DFT results

- interstitial Mg in amorphous Zn₂SiO₄, charge +2, mean over cells' lowest sites: r2SCAN meta-GGA (remark: a learned potential made the glass) QTAIM charge of Mg 1.77 e, N↑ − N↓ 0.0 μ_B
- rutile (TiO₂), Mg–Al defect pair (Mg_Ti–Al_Ti), charge -3, atom: Mg with 6 O at 2.03 to 2.07 Å, part of the defect: r2SCAN meta-GGA ground-state Bader charge of Mg 1.69 e
- MgO (space group Fm-3m), Ga on Mg's site next to interstitial H, charge -2, atom: Mg with 1 H at 1.78 Å and 6 O at 2.13 to 2.24 Å, 1.8 Å from the defect: r2SCAN meta-GGA ground-state Bader charge of Mg 1.68 e, Δq_Bader(Mg) relative to the pristine bulk 0.01 e